## AlB2-type ScB<sub>2</sub>, point defect Mo<sub>Sc</sub>, 1 out of 18
PBEsol results
substitutional energy: -0.05 eV

## magnesium cadmium zinc selenide (Mg<sub>2</sub>CdZnSe<sub>4</sub>) (space group P3m1), point defect Sb<sub>Cd</sub>, 1 out of 4
HSE06 results
substitutional energy: 3.02 eV

## niobium sulfide (NbS) (space group P3m1), vanadium on the niobium site, 1 out of 18
PBEsol results
substitutional energy: 0.23 eV

## intermetallic Ca<sub>3</sub>Pt<sub>7</sub>Zn<sub>2</sub> (space group C2/m), point defect Cd<sub>Zn</sub>, 1 out of 6
PBEsol results
substitutional energy: 0.79 eV

## intermetallic WNi<sub>7</sub> (space group P-6m2), point defect Pd<sub>Ni</sub> (site 3 of 3), 1 out of 21
WC results
remark: doubtful: it includes the strain energy of another functional's geometry
substitutional energy: 0.28 eV

## intermetallic CoCuAl<sub>2</sub> (space group Fm-3m), point defect Li<sub>Cu</sub>, 1 out of 8
r2SCAN results
substitutional energy: 0.12 eV

## tungsten molybdenum chromium nitride (WMo<sub>2</sub>CrN<sub>4</sub>) (space group P-6m2), point defect C<sub>N</sub> (next to 3 Mo and 3 W), 1 out of 16
HSE06 results
remark: doubtful: the cells may differ in a second way, such as a distortion that only some of them made, so their differences needn't come from the stated change
substitutional energy: 0.21 eV

## calcium lanthanum titanium oxide (CaLa<sub>3</sub>Ti<sub>4</sub>O<sub>12</sub>) (space group Pm), point defect S<sub>O</sub> (site 7 of 8), 1 out of 24
PBEsol results
substitutional energy: 4.46 eV

## LaCuO2 (space group P63/mmc), Co substituting for Cu, 1 in 8
r2SCAN results
substitutional energy: 0.38 eV

## intermetallic MoIr<sub>3</sub> (space group P6<sub>3</sub>/mmc), point defect Sr<sub>Mo</sub>, 1 out of 6
HSE06 results
substitutional energy: 3.19 eV

## 1T-HfTe<sub>2</sub>, point defect Nb<sub>Hf</sub>, 1 out of 9
rVV10 results
substitutional energy: 1.47 eV

## intermetallic RuAl<sub>2</sub> (space group Fddd), point defect In<sub>Ru</sub>, 1 out of 8
r2SCAN+rVV10 results
substitutional energy: 5.17 eV

## Hf1 Se3 Te1 Ti1 (space group P3m1), point defect Bi<sub>Te</sub>, 1 out of 4
LDA results
remark: doubtful: it includes the strain energy of another functional's geometry
substitutional energy: 1.09 eV

## magnesium cadmium telluride (MgCd<sub>6</sub>Te<sub>7</sub>) (space group Cm), point defect Sb<sub>Cd</sub> (site 3 of 3), 1 out of 12
r2SCAN results
substitutional energy: 2.43 eV

## β-Ge<sub>3</sub>N<sub>4</sub>, point defect Ni<sub>Ge</sub>, 1 out of 18
SOGGA results
remark: doubtful: it includes the strain energy of another functional's geometry
substitutional energy: 4.18 eV

## 3R-CuAlO<sub>2</sub>, point defect Ti<sub>Al</sub>, 1 out of 16
PBEsol results
substitutional energy: 1.26 eV